First-principles data

When Fe substituting for Pd in BaLa2PdO5 (P4/mbm) (1 in 4) is calculated with HSE06, the calculated widest gap in the density of states around EF is 3.270 eV, the calculated energy gap between occupied and unoccupied states is 3.270 eV, the cell spin magnetic moment is 4 μB and the max. atomic spin moment ms is 3.523 μB.
Experimentally, Ga0.5In0.5As (alloy) has a band gap of 0.8 eV (polycrystal, 100 K, direct, n = 5e16 to 2.5e18 cm-3, photoconductivity). When InGaAs₂ (C222) is calculated with HSE06, the calculated widest gap in the density of states around EF is 0.775 eV and the calculated energy gap between occupied and unoccupied states is 0.775 eV.